r²SCAN on HSE06 geometries predicts that a Li–Zr defect pair (Li_Ga–Zr_Ga) in β-gallium(III) oxide (C2/m) (charge +1, spin 1, on the Ga site with 4 O at a mean 1.84 Å and the Ga site with 6 O at a mean 2.00 Å, about C1 symmetry, nucleus: Ga with 6 O at 1.92 to 2.09 Å, 2.02 Å from the atom with the most spin) (remark: the isotropic part lacks core polarization; in a test radical the isotropic part was over 25% off the all-electron value) has an isotropic ⁶⁹Ga hyperfine coupling a of -33.0 MHz and an axial ⁶⁹Ga hyperfine coupling b (A∥ = a + 2b) of -0.41 MHz. HSE06 hybrid DFT gives Co on the Ga site (Co_Ga) in hexagonal gallium(III) nitride (charge +1, spin 5/2, about C3v symmetry, nucleus: Ga with 4 N at 1.94 to 1.95 Å, 4.51 Å from the atom with the most spin, mean of 3 alike) (remark: the isotropic part lacks core polarization) an isotropic ⁶⁹Ga hyperfine coupling a of -0.75 MHz and an axial ⁶⁹Ga hyperfine coupling b (A∥ = a + 2b) of 0.18 MHz.